Relaxed structures from a DFT study of these cases:
- Hf in place of one Si atom 0.4 Å below the Sc-terminated ScSi(010) surface; axes c < a < b
- Hf in place of one Si atom 2.1 Å below the Sc-terminated ScSi(010) surface; axes c < a < b
- Hf in place of one Si atom 5.4 Å below the Sc-terminated ScSi(010) surface; axes c < a < b

They can include metastable forms, forms that only their symmetry keeps from distorting, and reference structures, such as a clean host or a free molecule. Many lattices were held, and may come from another functional. Learned potentials proposed many of the starting structures, and made any amorphous part.

A slab (1 Hf, 24 Sc and 23 Si atoms), relaxed in rev-vdW-DF2 with the first 16 atoms held:
48
Lattice="7.9506 0 0 -3.9753 7.3165 0 0 0 26.1" pbc="T T F"
Sc 1.988 2.744 5.5
Sc 5.963 2.744 5.5
Sc -1.988 6.402 5.5
Sc 1.988 6.402 5.5
Si 0 0.915 6.062
Si 3.975 0.915 6.062
Si 0 4.573 6.062
Si 3.975 4.573 6.062
Si 0 2.744 7.682
Si 3.975 2.744 7.682
Si 0 6.402 7.682
Si 3.975 6.402 7.682
Sc 1.988 0.915 8.244
Sc 5.963 0.915 8.244
Sc -1.988 4.573 8.244
Sc 1.988 4.573 8.244
Sc -0.002 2.745 10.433
Sc 3.973 2.74 10.433
Sc -0.002 6.401 10.432
Sc 3.973 6.401 10.429
Si 1.979 0.913 10.996
Si 5.967 0.913 10.996
Si -1.996 4.572 10.996
Si 1.991 4.572 10.996
Si 1.985 2.743 12.609
Si 5.96 2.743 12.609
Si -2.003 6.401 12.603
Si 1.998 6.401 12.603
Sc -0.003 0.921 13.215
Sc 3.973 0.911 13.16
Sc -0.003 4.575 13.16
Sc 3.972 4.564 13.215
Sc 1.983 2.742 15.363
Sc 5.959 2.742 15.363
Sc -1.968 6.401 15.357
Sc 1.96 6.401 15.356
Si 3.971 0.939 15.877
Si -0.004 4.546 15.877
Si -0.004 0.777 16.074
Si 3.971 4.708 16.074
Si -0.004 6.4 17.53
Si -0.004 2.656 17.582
Si 3.971 2.828 17.581
Sc 2.098 0.961 18.009
Sc 5.845 0.961 18.009
Sc -1.878 4.523 18.009
Sc 1.87 4.523 18.009
Hf 3.971 6.401 18.256

A slab (1 Hf, 24 Sc and 23 Si atoms), relaxed in rev-vdW-DF2 with the first 16 atoms held:
48
Lattice="7.9506 0 0 -3.9753 7.3165 0 0 0 26.1" pbc="T T F"
Sc 1.988 2.744 5.5
Sc 5.963 2.744 5.5
Sc -1.988 6.402 5.5
Sc 1.988 6.402 5.5
Si 0 0.915 6.062
Si 3.975 0.915 6.062
Si 0 4.573 6.062
Si 3.975 4.573 6.062
Si 0 2.744 7.682
Si 3.975 2.744 7.682
Si 0 6.402 7.682
Si 3.975 6.402 7.682
Sc 1.988 0.915 8.244
Sc 5.963 0.915 8.244
Sc -1.988 4.573 8.244
Sc 1.988 4.573 8.244
Sc -0.002 2.725 10.425
Sc 3.974 2.743 10.431
Sc -0.002 6.42 10.425
Sc 3.974 6.402 10.431
Si 1.986 0.914 11.001
Si 5.961 0.914 11.001
Si -1.962 4.572 11
Si 1.959 4.572 11
Si 1.964 2.731 12.608
Si 5.982 2.73 12.608
Si -1.969 6.414 12.608
Si 1.964 6.414 12.608
Sc 3.973 4.572 13.016
Sc -0.003 0.87 13.244
Sc 3.973 0.958 13.243
Sc -0.003 4.572 13.225
Sc 1.867 2.653 15.404
Sc 6.074 2.654 15.403
Sc -1.874 6.493 15.402
Sc 1.865 6.494 15.402
Hf 3.969 4.579 15.888
Si -0.005 0.789 16.033
Si 3.971 1.039 16.031
Si -0.005 4.572 16.002
Si -0.005 2.725 17.658
Si -0.005 6.42 17.657
Si 3.97 2.705 17.79
Si 3.97 6.444 17.8
Sc 1.984 0.915 18.141
Sc 5.957 0.915 18.141
Sc -1.994 4.573 18.063
Sc 1.985 4.573 18.064

A slab (1 Hf, 24 Sc and 23 Si atoms), relaxed in rev-vdW-DF2 with the first 16 atoms held:
48
Lattice="7.9506 0 0 -3.9753 7.3165 0 0 0 26.1" pbc="T T F"
Sc 1.988 2.744 5.5
Sc 5.963 2.744 5.5
Sc -1.988 6.402 5.5
Sc 1.988 6.402 5.5
Si 0 0.915 6.062
Si 3.975 0.915 6.062
Si 0 4.573 6.062
Si 3.975 4.573 6.062
Si 0 2.744 7.682
Si 3.975 2.744 7.682
Si 0 6.402 7.682
Si 3.975 6.402 7.682
Sc 1.988 0.915 8.244
Sc 5.963 0.915 8.244
Sc -1.988 4.573 8.244
Sc 1.988 4.573 8.244
Sc -0.001 2.741 10.415
Sc 3.974 2.742 10.434
Sc -0.001 6.404 10.441
Sc 3.974 6.39 10.444
Si 1.979 0.897 10.991
Si 5.97 0.897 10.991
Si -1.985 4.583 11.003
Si 1.982 4.583 11.002
Si 1.975 2.738 12.553
Si 5.974 2.738 12.553
Si -1.99 6.402 12.642
Si 1.988 6.401 12.642
Sc -0.001 0.903 13.2
Sc 3.974 0.942 13.194
Sc -0.001 4.578 13.199
Sc 3.974 4.538 13.251
Sc 1.761 2.756 15.248
Sc 6.185 2.757 15.248
Sc -2.024 6.445 15.451
Sc 2.02 6.445 15.451
Si 3.973 1.184 15.92
Si -0.003 0.902 16.04
Si -0.002 4.721 16.012
Hf 3.973 3.92 16.541
Si -0.002 2.875 17.579
Si -0.002 6.605 17.581
Si 3.972 6.491 17.696
Sc 2.116 1.22 18.082
Sc 5.829 1.221 18.082
Sc -1.877 4.741 18.315
Sc 1.873 4.741 18.316
Si 3.972 3.018 19.056

A slab (1 Hf, 24 Sc and 23 Si atoms), relaxed in rev-vdW-DF2 with the first 16 atoms held:
48
Lattice="7.9506 0 0 -3.9753 7.3165 0 0 0 26.1" pbc="T T F"
Sc 1.988 2.744 5.5
Sc 5.963 2.744 5.5
Sc -1.988 6.402 5.5
Sc 1.988 6.402 5.5
Si 0 0.915 6.062
Si 3.975 0.915 6.062
Si 0 4.573 6.062
Si 3.975 4.573 6.062
Si 0 2.744 7.682
Si 3.975 2.744 7.682
Si 0 6.402 7.682
Si 3.975 6.402 7.682
Sc 1.988 0.915 8.244
Sc 5.963 0.915 8.244
Sc -1.988 4.573 8.244
Sc 1.988 4.573 8.244
Sc -0.002 6.401 10.422
Sc 3.973 6.401 10.422
Sc -0.004 2.743 10.468
Sc 3.975 2.743 10.468
Si 1.986 0.918 10.968
Si 5.96 0.901 11.026
Si -1.99 4.585 11.026
Si 1.985 4.569 10.967
Si 5.961 2.743 12.635
Si 1.984 6.304 12.61
Si -1.99 6.498 12.61
Hf 1.983 2.744 12.843
Sc -0.121 0.818 13.251
Sc 4.09 0.819 13.251
Sc -0.122 4.668 13.251
Sc 4.091 4.668 13.251
Sc 5.96 2.743 15.438
Sc -1.991 6.444 15.413
Sc 1.985 6.357 15.413
Sc 1.985 2.742 15.674
Si -0.022 0.901 16.034
Si 3.991 0.9 16.034
Si -0.022 4.585 16.034
Si 3.991 4.585 16.034
Si -0.036 2.743 17.719
Si 4.004 2.742 17.718
Si -0.003 6.4 17.697
Si 3.973 6.401 17.696
Sc 1.984 0.914 18.106
Sc 5.96 0.89 18.113
Sc -1.991 4.595 18.113
Sc 1.985 4.57 18.106
